HISS predicts that Al-site Mo in alpha-alumina [R-3c, No. 167] (μ_tot(q = -3) = 0 μB, μ_tot(q = -4) = 1 μB, q = -3 in a metastable atomic configuration) (remark: a lower electronic state was found; an unsure charge correction; such values missed their lab check) has a vertical luminescence energy for conduction-band electron capture, initial defect charge -3 of 1.19 eV, a vertical optical ionization energy, electron to the conduction band, initial charge state -4 of 3.42 eV, a vertical photoluminescence energy for hole capture at charge -4 of 6.02 eV and an E_abs for hole photoemission to the valence band from q = -3 (vertical) of 8.26 eV.

r2SCAN+rVV10 gives the band of the bend of NH bonded to Hf and N (mixed with the twist of NH2 bonded to Hf and N; one mode per cell) at the reacting site after the step N-HfCl3* + N2H4 → N-HfCl2(NHNH2)* + HCl (earlier: HfCl4 binds at N-H and loses Cl as HCl) on β-Si3N4(0001) with 6.0 NH2 and 6.0 NH per nm² (1.5 nm² cell) (remark: not checked against measurements; the product may have lower forms) an integrated IR absorption intensity per cell, polarised along the surface normal of 1.6 km/mol.

binary-encounter-Bethe (BEB) theory on G0W0 levels//ωB97X-D3(BJ) gives gaseous Si(CH2Ph)(OMe)3 (name: (benzyl)trimethoxysilane) (remark: not checked against measurements) an incident electron energy at maximum ionization cross section of 76 eV.

binary-encounter-Bethe (BEB) theory on G0W0 levels//ωB97X-D3(BJ) predicts that gaseous IrCl3Br (name: bromotrichloroiridium) (remark: not checked against measurements; a ground state's spin is unsure) has a total electron-impact ionization cross section Q_ion(100 eV) of 19.3 Å², a total electron-impact ionization cross section Q_ion(200 eV) of 15.0 Å², a total electron-impact ionization cross section Q_ion(500 eV) of 8.63 Å² and a total electron-impact ionization cross section Q_ion(1000 eV) of 5.19 Å².

HSE06+D3(BJ) gives an S vacancy near the interface of amorphous SiO2 on one-layer MoS2 (1.5 Å into the 2D MoS2 monolayer from interface 1, 3 Mo nearest neighbours) (remark: one site in one model; a broken-symmetry spin state; this method missed its lab check) an isotropic Mo-95 hyperfine coupling constant of the atom with the largest spin density, charge state -1 of 39.8 MHz.

r²SCAN gives an In atom (bonded to 5 O at 2.08 to 2.17 Å) in In-Ga-Zn oxide (amorphous, 10:1:1 metal atomic ratio) (melt-quench model no. 7, without defects) (remark: such values missed their lab check, which had only other elements; a learned potential made the glass) a QCC C_Q for In-115 of 156 MHz and an EFG asymmetry parameter η of 0.83.

r²SCAN predicts that Ga-site Mg adjacent to a P vacancy in 3C-gallium phosphide (defect charge of 0) (remark: the vacancy's electrons may be shared out unevenly) has an average Bader charge of 2 P atoms 4.6 Å from the defect center of -0.79 e and a Bader charge on a single P atom at 4.7 Å from the defect centre of -0.79 e.

B3LYP-D4/C-PCM predicts that the second transition state in the aqueous oxidation of the Si-H bond of Si-H at a corner of a ten-atom cage cut from silicon and capped with H, as on a (111) face (a cluster model of silicon) by ClO⁻ (3 further explicit waters, etchant at 1 mol/L, multistep oxidation; at this point: H-O forms, Si-H breaks and O-Cl breaks) has a Si(central)–H(leaving) bond length of 1.562 Å and an unsigned wavenumber of the imaginary mode of 409 cm^-1.

rev-vdW-DF2 gives RhCl(PF3)2 on CH3-precovered Rh(211) (7.9 CH3/nm²) (slab area 1.78 × 10⁻¹⁴ cm² per cell) (remark: the layer rearranges into a higher form than its reference, and a lower one may exist; a pose with a barely broken bond is lower; an adsorbed state may be short-lived; the search may have missed a lower arrangement of the layer) a q_Bader(ads) of -0.42 e, an adsorbate-induced work function change of 0.25 eV and a highest harmonic vibrational frequency of the adsorbate of 817 cm^-1.

r²SCAN gives Si-site Sc in zincblende Ge0.5Si0.5 (remark: this charge state isn't settled) a Bader charge on Sc for defect charge state q = 0 of 1.50 e and a Bader charge on Sc for defect charge state q = -1 of 1.52 e.

r²SCAN predicts that an O vacancy with added H near the interface of Al2O3 on 4H-SiC(0001) (0.8 Å into the amorphous Al2O3 from interface 1, the Si face, (0001), of 4H-SiC against Al2O3) (remark: one site in one model; a lower structure may be missing; not checked against measurements) has a binding energy relative to an isolated H atom (positive if bound) with the Fermi level at the 4H-SiC valence band maximum of 3.22 eV.

r2SCAN-D4/SMD//B3LYP-D4 gives germanium–germanium bond cleavage of Ge(OGeH3)2(GeH3)–GeH3 by OH⁻ in water, modelling germanium under its native oxide (3 additional explicit water molecules, 1 M etchant, associative mechanism) (remark: this method missed its lab check) a ΔGPC relative to isolated reactants (T = 25 °C) of -2.1 kJ mol⁻¹.

harmonic transition-state theory on optB88-vdW//rev-vdW-DF2 predicts that CH3OH* → CH3O* + H* on Ru(0001) precovered with 5.9 Cl/nm² (slab area 1.02 × 10⁻¹⁴ cm² per cell) (remark: the same calculation in rev-vdW-DF2 missed its lab check on clean surfaces' barriers; any barrier to entering the layer is left out) has a log10 of the reactive sticking probability at 300 °C, assuming no blocking by the layer of -2.4.

PW6B95-D3(BJ)//ωB97X-D3(BJ) predicts that the product complex of the gas-phase oxygen transfer WCp2 + N2O → WOCp2 + N2 (in the S = 1 spin state) (remark: not checked against measurements; strong spin-orbit coupling is left out) has a relative enthalpy ΔH at 298 K (isolated reactants taken as zero) of -264.5 kJ mol⁻¹.

BEEF-vdW on rescaled rev-vdW-DF2 geometries predicts that Rh in place of one Mo atom 2.4 Å below the Si-terminated hexagonal MoSi2(10-11) surface (remark: the same calculation in rev-vdW-DF2 missed its lab check on pure metals) has a ΔE_sub (Rh from Rh(s), Mo to Mo(s)) of -0.20 eV and a segregation energy relative to the equivalent site 4.6 Å below the surface (negative if this site is favored) of -0.60 eV.

HSE06 (relaxed in HSE06) predicts that O at an interstitial site in amorphous Ga-Zn oxide (Ga:Zn = 1:2 at. ratio) (site hosting a peroxide anion at net defect charge 0, cation–O distances 1.89 Å (Ga) and 1.98 Å (Zn) for one atom, 1.96 and 1.98 Å (both Zn) for the other) (remark: a learned potential made the glass; not checked against measurements, and a related check on crystals missed; one site in one model; includes a lasting rearrangement of the glass; a lower form of another sort isn't counted) has a correlation energy U of -0.66 eV.

r2SCAN+rVV10 on rev-vdW-DF2 geometries gives an ordered monolayer of the carboxylic acid C11H5F17O2 (R-COOH → RCOO* + ½ H2, R = 1H,1H,2H,2H-perfluorodecyl) on clean Ti(0001) (2.69 molecules per square nanometre, with 1 in the computational cell) (remark: not checked against measurements; r2SCAN+rVV10's magnetism here may be an artefact) a work function of the surface without the monolayer of 4.62 eV.

r2SCAN+rVV10 predicts that the etch step *GaCl + *N + HF(g) + HF(g) → *GaCl-F + *N-H + HF(g), where F is shared with Ga and Ga (HF splitting its H-F bond over GaCl and N, with a second HF as the proton's relay) on GaN(0001), with three Cl for every four top Ga atoms (at a site where one N atom starts bonded to Ga at 1.93, Ga at 1.94, Ga at 1.95, Ga at 1.98 Å, 1.05 nm² cell) (remark: not checked against measurements; other bonds change too; the polar slab has an unscreened field) has a co-adsorption energy of both molecules before reaction (negative if bound) of -1.20 eV and a ΔE (separated reactants → separated products, best site) of 0.31 eV.

HSE06 on r2SCAN geometries predicts that the recoil ejection of SiO(CH3) from the surface of OCH3-functionalized α-cristobalite SiO2(101) at 4.9 nm⁻² (center-of-mass impulse on SiO(CH3) along the outward normal, with its Si atom 3.33 Å below the highest atom and 3 Si-O bonds to the substrate, cell area 1.63 nm², T = 0 K) (remark: not checked against measurements) has an energy to remove a neutral SiO(CH3) fragment to infinity without any relaxation of 15.81 eV.

r²SCAN predicts that an O atom (neighbours Ga at 1.89 Å (which has 5 O), In at 2.15 Å (5 O), In at 2.16 Å (6 O); 2.78 Å from the defect) at interstitial H (charge -1; as H on metal; nearest metals Zn at 1.9 Å, In at 1.9 Å, Zn at 2.1 Å, Zn at 2.2 Å and In at 3.4 Å) in In-Ga-Zn oxide (amorphous, 2:1:3 metal atomic ratio) (remark: such values missed their lab check; a learned potential made the glass; usually not the lowest form at this charge; includes a lasting rearrangement of the glass) has a ¹⁷O C_Q of -3.66 MHz and an EFG asymmetry parameter η of 0.38.

rev-vdW-DF2//r2SCAN+rVV10 predicts that the etch step (*Ge)2GeBr2 → the surface without it + GeBr2(g) (GeBr2 leaving; once the site has reacted with 1 HBr) on (100) germanium with a 2×1 dimer reconstruction and every dimer atom singly H-terminated (simulation box with 1.28 nm² in-plane area) (remark: r2SCAN+rVV10 missed its lab check on barriers; a lower path may exist; no saddle was found) has an activation energy Ea of 1.91 eV.

LAK on r2SCAN geometries gives bulk AlP (F-43m) in which 3.12% of the aluminum sites are occupied by germanium (impurity density 7.6×10²⁰ cm⁻³) (periodically repeated neutral dopants, lattice constants fixed at the undoped r2SCAN values, no SOC) (remark: not checked against measurements; dopant states pin the Fermi level, so the carrier count is an estimate) a mean energy of the majority-spin Ge s level in the conduction band (above the valence band edge) of 2.46 eV, a bottom of the majority-spin Ge s level in the conduction band (above the valence band edge) of 2.26 eV, a top of the majority-spin Ge s level in the conduction band (above the valence band edge) of 2.55 eV, a filling of the majority-spin Ge s level in the conduction band of 71 % and a share on Ge of the majority-spin Ge s level in the conduction band of 29 %.

HSE gives Hf-site W adjacent to Hf-site Zr in m-hafnium oxide (charge 0, spin 1, about C1 symmetry, nucleus: O with 1 Zr at 2.04 Å, 1 W at 2.05 Å and 1 Hf at 2.11 Å, 2.05 Å from the atom with the most spin) a PAW-sphere p spin population of the atom of 0.023 electrons.

ωB97M-V/SMD//B3LYP-D4 gives aqueous-phase scission of the aluminum–oxygen bond in AlF2(H2O)-OAl(OH)2(H2O) (a molecular model for Al2O3) by H2O2 (whose oxygen–oxygen bond stays intact) (3 additional explicit water molecules, 1 M etchant, pathway in which the metal first binds the incoming group) (remark: this method missed its lab check; includes the metal's uptake of water; the metal may hold too few waters; forms with a further bridge, which can be much lower, were left out) an electronic energy of the pre-reaction complex with respect to the separated reactants of -116.1 kJ mol⁻¹, a ΔE_elec of Int1 (incoming non-aqua ligand coordinated to the metal, bond not yet cleaved) relative to infinitely separated reactants of -102.2 kJ mol⁻¹, a ΔE(TS2, 2 H transfers) relative to separated reactants of -72.1 kJ mol⁻¹, an electronic energy, with respect to the isolated reactants, of the second intermediate with the bond unbroken and a new group other than H2O bound to the metal centre of -106.4 kJ mol⁻¹ and an electronic energy of the third saddle point (Al-O breaking) relative to the separated-reactant limit of -65.9 kJ mol⁻¹.